{"compound": "wurtzite Al0.67Sc0.33N(0001) film sandwiched between two Mo(110) electrodes under short-circuit boundary conditions", "system": "8 cation planes thick, ordered alloy with zigzag chains of the rarer cation, bcc Mo strained to fit the film, abrupt single-domain model, with Pt in place of the metal of the electrode's first plane at its top interface, polarized away from the top interface, at the interface that the polarization points toward", "method": "r2SCAN+rVV10", "remark": "not checked against measurements; an electrode reconstructed", "area-normalised count of contacts from film aluminum to electrode molybdenum [per nm²]": 18.1, "minimum distance between Al in the film and Mo in the electrode [Å]": 2.77, "average Al(film)–Mo(electrode) contact distance [Å]": 2.98, "area-normalised count of contacts from film scandium to electrode molybdenum [per nm²]": 15.7, "minimum distance between Sc in the film and Mo in the electrode [Å]": 2.78, "average Sc(film)–Mo(electrode) contact distance [Å]": 3.44}